{"compound": "C", "space_group": "Fd-3m", "system": "substitutional S atom neighboring a substitutional S atom, charge +1, spin 1/2, about C2h symmetry, nucleus: C with 4 C at 1.52 to 1.55 Å, 3.91 Å from the atom with the most spin, mean of 4 alike", "method": "HSE06 hybrid DFT", "smallest-magnitude principal value of the ¹³C hyperfine tensor [MHz]": 6.16, "principal ¹³C hyperfine coupling constant of intermediate magnitude [MHz]": 6.22, "¹³C hyperfine tensor eigenvalue with the largest absolute value [MHz]": 8.26, "core contribution to A_iso(¹³C) [MHz]": -0.37}
{"compound": "bixbyite In2O3", "space_group": "Ia-3", "system": "C incorporated on the O sublattice neighboring a H interstitial defect, charge 0, spin 1/2, about C1 symmetry, nucleus: C with 1 H at 1.10 Å and 4 In at 2.16 to 2.48 Å, part of the defect and with the most spin", "method": "HSE06 hybrid DFT", "remark": "this charge is never the stable one", "smallest-magnitude principal value of the ¹³C hyperfine tensor [MHz]": -0.03, "principal ¹³C hyperfine coupling constant of intermediate magnitude [MHz]": -2.70, "¹³C hyperfine tensor eigenvalue with the largest absolute value [MHz]": 178, "core contribution to A_iso(¹³C) [MHz]": -68.9}
{"compound": "4H-SiC", "system": "Mg incorporated on the Si sublattice neighboring a F interstitial defect, 4H polytype, charge +1, spin 1, on the quasi-cubic site of Si, about Cs symmetry, nucleus: C with 3 Si at 1.85 to 1.87 Å and 1 Mg at 2.12 Å, with the most spin, mean of 2 alike", "method": "HSE06 hybrid DFT", "smallest-magnitude principal value of the ¹³C hyperfine tensor [MHz]": -0.58, "principal ¹³C hyperfine coupling constant of intermediate magnitude [MHz]": -0.95, "¹³C hyperfine tensor eigenvalue with the largest absolute value [MHz]": 78.6, "core contribution to A_iso(¹³C) [MHz]": -30.7}